{"compound": "LaSe2", "space_group": "P4bm", "method": "r2SCAN+rVV10", "Se–Se nearest-neighbor distance [angstrom]": 2.51, "NN La–Se separation [angstrom]": 2.96}
{"compound": "Li2Sr3Si2", "space_group": "Pbcm", "method": "DFT (r2SCAN)", "NN Li–Si separation [angstrom]": 2.72, "NN Sr–Si separation [angstrom]": 3.15}
{"compound": "O4RaRe", "space_group": "I41/a", "method": "DFT (r2SCAN)", "NN Re–O separation [angstrom]": 1.78, "NN Ra–O separation [angstrom]": 2.84}
{"compound": "PdRh2Ta", "space_group": "P4/mmm", "method": "DFT (r2SCAN)", "NN Rh–Pd separation [angstrom]": 2.73, "NN Ta–Rh separation [angstrom]": 2.73}
{"compound": "Mn4Nb3V", "space_group": "P4/mmm", "method": "DFT (r2SCAN)", "NN V–Mn separation [angstrom]": 2.60, "NN Nb–Mn separation [angstrom]": 2.63}
{"compound": "Ga5MnSc3", "space_group": "Amm2", "method": "DFT (r2SCAN)", "NN Mn–Ga separation [angstrom]": 2.53, "Ga–Ga nearest-neighbor distance [angstrom]": 2.59, "NN Sc–Ga separation [angstrom]": 2.81}
{"compound": "C9H16O5S", "space_group": "P21", "method": "r2SCAN+rVV10", "NN H–O separation [angstrom]": 0.98, "NN C–H separation [angstrom]": 1.09, "NN H–S separation [angstrom]": 1.35, "NN C–O separation [angstrom]": 1.40}
{"compound": "Ag2Ca2Ge2La", "space_group": "R-3m", "method": "DFT (r2SCAN)", "NN Ag–Ge separation [angstrom]": 2.66, "NN Ca–Ge separation [angstrom]": 3.05, "NN La–Ag separation [angstrom]": 3.37}
{"compound": "TaSe4At", "space_group": "P-1", "method": "r2SCAN+rVV10", "Se–Se nearest-neighbor distance [angstrom]": 2.49, "NN Ta–Se separation [angstrom]": 2.63, "NN Se–At separation [angstrom]": 3.03}
{"compound": "AlGa3Rh2Sc2", "space_group": "Cm", "method": "DFT (r2SCAN)", "NN Rh–Al separation [angstrom]": 2.49, "NN Rh–Ga separation [angstrom]": 2.52, "NN Sc–Rh separation [angstrom]": 2.67}
{"compound": "InPd3Sb2", "space_group": "Cmcm", "method": "DFT (r2SCAN)", "NN Pd–Sb separation [angstrom]": 2.71, "NN Pd–In separation [angstrom]": 2.77}
{"compound": "Cu2La3Ni2Si4", "space_group": "Immm", "method": "DFT (r2SCAN)", "NN Cu–Si separation [angstrom]": 2.37, "NN Ni–Si separation [angstrom]": 2.37, "NN La–Ni separation [angstrom]": 3.08, "NN La–Cu separation [angstrom]": 3.17}